{"compound": "Hf2TeS6", "space_group": "C2/m", "system": "Ni on Hf's site", "method": "r²SCAN+rVV10 with HSE06 band edges", "unpaired-electron count n_unp at a net charge of 0": 0.00, "unpaired-electron count n_unp at a net charge of -1": 1, "unpaired-electron count n_unp at a net charge of -2": 2}
{"compound": "wolframite-type GaTaO4", "space_group": "P2/c", "system": "Ti on Ta's site", "method": "r²SCAN with HSE06 band edges", "remark": "further charges may be stable", "unpaired-electron count n_unp at a net charge of +3": 0.00, "unpaired-electron count n_unp at a net charge of 0": 1, "unpaired-electron count n_unp at a net charge of -1": 0.00, "unpaired-electron count n_unp at a net charge of -2": 1}